[RPBE on r2SCAN+rVV10 geometries] short-circuited W(110)/ZrO2(001)/W(110) capacitor with a polar Pca2_1 film, 8 cation planes thick, bcc W strained to fit the film, abrupt single-domain model, polarization counted from cubic fluorite, with 1 O added for each outermost cation at its top interface, polarized toward the top interface (remark: not checked against measurements): out-of-plane electric field in the film (negative if it opposes the polarization) = -1.1 MV/cm
[DD-PBE0 on HSE06 geometries] hafnium(IV) oxide (HfO2) (Pca21, orthorhombic), pair made of C on the O site and Y on the Hf site, charge 0, spin 1/2, on the O site with 4 Hf at a mean 2.18 Å, about C1 symmetry, nucleus: Hf with 6 O at 2.06 to 2.24 Å and 1 C at 2.38 Å, 2.38 Å from the atom with the most spin (remark: the electron may be partly the host's own): net spin on the atom (in its Voronoi cell) = 0.053 electrons
[HISS] β-Si3N4 (P63/m), vacancy of Si next to interstitial H, net spin 1 μB at charge 0 and 0 μB at charge -1: mass-weighted displacement ΔQ between the charge states (0/-1) = 1.03 amu^½ Å, largest displacement of an atom between the charge states (0/-1) = 0.11 Å
[HISS + one-dimensional multiphonon theory with HSE06 coupling] A-type lanthanum sesquioxide, C on the O site, total spin moment of 1 μB in the +3 charge state and 2 μB in the +2 charge state, with a metastable structure in the +3 charge state (remark: one charge is never the lowest (negative U); the host also self-traps holes; such values missed their lab check badly, and real capture can be far faster): direct multiphonon capture cross-section at 300 K (hole capture at charge +2) = 1e-21 cm²